Simulation summary

DFT (LDA) predicts that SnZn$_{2}$Se$_{2}$Te [P3m1, #156] (remark: doubtful: it relaxed to a cell whose proportions differ from the given one's by over 8%) has a heat of formation of -0.3 eV/atom. r2SCAN+rVV10 gives IrNiCuAl$_{3}$ [Cmcm, #63] a volume per atom of 13 Å^3/atom. DFT-PBE gives TaW4CN4 [P-6m2] (+1% biaxial strain in the (0001) plane) a theoretical bandgap of 0.0 eV. TPSS gives W$_{3}$Pt$_{2}$Si$_{4}$ [C2/m, #12] (remark: doubtful: it includes the strain energy of another functional's geometry) a heat of formation of -0.1 eV/atom.